At the r2SCAN+rVV10 with HSE06 band edges level, the monoclinic HfSe3(001)/cubic AlP(110) interface shows a VBO (HfSe3 − AlP) of -0.49 eV and a CBO (HfSe3 − AlP) of -1.93 eV. At the r2SCAN+rVV10 with dielectric-dependent hybrid r2SCAN band edges level, the cubic CdSe(100)/chalcopyrite CuAlTe2(001) interface, coincidence cell 2 (remark: not checked against measurements) shows a VBO (CdSe − CuAlTe2) of -1.26 eV and a CBO (CdSe − CuAlTe2) of -1.74 eV. At the HSE06+SOC level, Si0.6875Ge0.3125/Si0.5Ge0.5 on Si0.5Ge0.5(001) shows a CBO (Si0.5Ge0.5 − Si0.6875Ge0.3125) of 0.187 eV, a VBO (Si0.6875Ge0.3125 − Si0.5Ge0.5) of -0.111 eV, a calculated Eg(Si0.6875Ge0.3125) of 0.893 eV and a calculated Eg(Si0.5Ge0.5) of 0.968 eV. At the r2SCAN with HSE06 band edges level, the Rh2Sb–3C-SiC(110) interface (remark: this method failed its lab check) shows an n-SBH of 1.01 eV and a p-SBH of 1.21 eV. At the HSE level, Be replacing Ga at the interface between InAs and the GaSb(001) substrate (1.33×10¹⁴/cm²) shows a site energy when replacing gallium in the interior of GaSb, with the main interface site taken as zero of 0.04 eV, an energy on the Ga site in the fourth atomic layer of GaSb relative to the main interface site of 0.02 eV and a solute energy relative to the main interface site (substituted for Ga, second atomic layer on the GaSb side) of 0.00 eV. At the r2SCAN+rVV10 level, SiC(110) [F-43m] covered by rhombohedral Pt2Te3(0001) shows a shortest nearest-neighbour distance across the interface of 2.28 Å and an interfacial dipole energy of -0.33 eV. According to r2SCAN+rVV10, R-3m Bi(0001) on Fm-3m HoS(100) has an interfacial work of separation of 0.80 J m⁻², a shortest nearest-neighbour distance across the interface of 3.22 Å and a work function of Bi minus that of HoS of 1.79 eV. At the r2SCAN+rVV10 with HSE06 band edges level, the chalcopyrite CaGeN2(001)/cubic AlP(100) interface shows a VBO (CaGeN2 − AlP) of -0.74 eV and a CBO (CaGeN2 − AlP) of 1.00 eV.